compound & symmetry & measured & method & remark & result \\
\hline
2H-niobium diselenide & - & C33 = 54 GPa, C44 = 19 GPa & rev-vdW-DF2 & doubtful: a label or description may not fit the structure that was computed & elastic stiffness c33 51.22 GPa; elastic stiffness c44 6.24 GPa \\
potassium copper cobalt hydride (K$_2$CuCoH$_6$) & P$\bar{3}$m1 & - & DFT (r2SCAN) & - & elastic stiffness c33 169.3 GPa; elastic stiffness c44 7.01 GPa; ν$_H$ 0.265; longitudinal sound velocity v$_l$ (polycrystalline) 4.430 km/s; transverse elastic wave velocity in the polycrystal 2.505 km/s; θ$_D$ from elastic constants 357.0 K \\
Ba2Zr2N5 & P4/mmm & - & DFT-PBEsol & - & elastic stiffness c33 138.9 GPa; elastic stiffness c44 53.05 GPa; ν$_H$ 0.343; longitudinal sound velocity v$_l$ (polycrystalline) 5.344 km/s; transverse elastic wave velocity in the polycrystal 2.612 km/s; θ$_D$ from elastic constants 338.7 K \\
CsScSSe & R3m & - & hybrid DFT (HSE06) & - & elastic stiffness c33 97.20 GPa; elastic stiffness c44 26.55 GPa; ν$_H$ 0.244; longitudinal sound velocity v$_l$ (polycrystalline) 4.353 km/s; transverse elastic wave velocity in the polycrystal 2.533 km/s; θ$_D$ from elastic constants 277.2 K \\